{"compound": "HfPtCuZn", "space_group": "F-43m", "method": "HSE06", "minimum optical phonon frequency ω_min at the Γ point (imaginary modes negative) [1/cm]": 91.78}
{"compound": "LaNi2PO", "space_group": "Cmcm", "method": "r²SCAN", "DOS within ~0.2 eV of EF [states/eV per atom]": 0.441}
{"compound": "ZrV2Mo3", "space_group": "Cmmm", "method": "PBEsol", "bulk modulus K [GPa]": 202}
{"compound": "KNa2P", "space_group": "Pmmn", "system": "under biaxial strain of -0.75% in the (001) plane", "method": "PET-OMAD-S (machine-learned potential)", "minimum optical phonon frequency ω_min at the Γ point (imaginary modes negative) [1/cm]": 58.48}
{"compound": "ZrAuAl2", "space_group": "P4/mmm", "method": "LDA", "ΔEf [eV per atom]": -0.6}
{"compound": "W2MoGeC4", "space_group": "P3m1", "system": "under biaxial strain of -1% in the (11-20) plane", "method": "PBEsol", "DOS within ~0.2 eV of EF [states/eV per atom]": 0.500, "strain energy [meV atom⁻¹]": 2.459, "mean in-plane stress σ∥ (positive = tensile) [GPa]": -3.367}
{"compound": "CaNiGeSi2", "space_group": "I4mm", "method": "r²SCAN", "DOS within ~0.2 eV of EF [states/eV per atom]": 0.270}
{"compound": "InAl2NAs2", "space_group": "I-4m2", "method": "SevenNet-0 (machine-learned potential)", "minimum optical phonon frequency ω_min at the Γ point (imaginary modes negative) [1/cm]": 55.76}
{"compound": "NbWRu6Si4", "space_group": "I4/mmm", "system": "-0.5% uniaxial deformation along [001]", "method": "HSE06", "volume per atom [Å³/atom]": 13}
{"compound": "SnGe", "space_group": "P63mc", "method": "PBEsol", "ΔE_mix vs. P63/mmc Ge and P63/mmc Sn [meV atom⁻¹]": 29.38}
{"compound": "ordered Ta0.5Nb0.5Co3", "space_group": "Fm-3m", "method": "HSE06", "bulk modulus K [GPa]": 275}
{"compound": "Mn2CoGa", "space_group": "F-43m", "system": "+1.2% biaxial strain in the (001) plane", "method": "SevenNet-l3i5 (machine-learned potential)", "strain energy [meV atom⁻¹]": 0.792, "mean in-plane stress σ∥ (positive = tensile) [GPa]": 0.849}
{"compound": "Ni2PdSn", "space_group": "Cmcm", "system": "on the lattice of Ni2AuSn", "method": "LDA", "theoretical bandgap [eV]": 0.0}
{"compound": "CdZnSeTe", "space_group": "P3m1", "method": "r²SCAN", "volume per atom [Å³/atom]": 29}
{"compound": "AlIn2P3", "space_group": "P6322", "method": "vdW-DF3-opt2", "DOS within ~0.4 eV of EF [states/eV per atom]": 0.355}
{"compound": "L10 AuCu", "space_group": "P4/mmm", "system": "-0.8% uniaxial strain along [001]", "method": "HSE06", "DOS within ~0.2 eV of EF [states/eV per atom]": 0.194}
{"compound": "delafossite CuAlO2", "space_group": "R-3m", "system": "-1% uniaxial deformation along [0001]", "method": "LDA", "theoretical bandgap [eV]": 2.1}
{"compound": "InAl3NAs3", "space_group": "P3m1", "method": "r²SCAN", "density [g/cm³]": 4.321, "mean distance to the closest neighbouring atom [Å]": 2.333, "length of lattice vector a [Å]": 3.865, "unit-cell parameter c [Å]": 12.90, "N-site bond length averaged over the 4 nearest neighbours [Å]": 2.248}
{"compound": "K2BaSnI6", "space_group": "R3", "system": "+1.6% uniaxial deformation along [11-20]", "method": "HSE06", "theoretical bandgap [eV]": 3.6}
{"compound": "K4ZnSb2", "space_group": "R-3m", "method": "vdW-DF-cx", "remark": "without LO-TO splitting", "highest-frequency Γ mode without LO–TO splitting [1/cm]": 291}
{"compound": "LaZrCo2Si2", "space_group": "P-3m1", "system": "-3% biaxial strain in the (0001) plane, other dimensions held", "method": "SevenNet-l3i5 (machine-learned potential)", "remark": "without LO-TO splitting", "highest-frequency Γ mode without LO–TO splitting [1/cm]": 327}
{"compound": "BaSrZnSeO6", "space_group": "F-43m", "method": "HSE06", "maximum zone-centre vibrational frequency of the computational cell [1/cm]": 729.4}
{"compound": "Ti2FeIr2PtAl2", "space_group": "P-4m2", "method": "MACE-MPA-0 (machine-learned potential)", "minimum optical phonon frequency ω_min at the Γ point (imaginary modes negative) [1/cm]": 63.19}
{"compound": "BeHg4Se5", "space_group": "I-4", "method": "r²SCAN", "minimum optical phonon frequency ω_min at the Γ point (imaginary modes negative) [1/cm]": 22.96}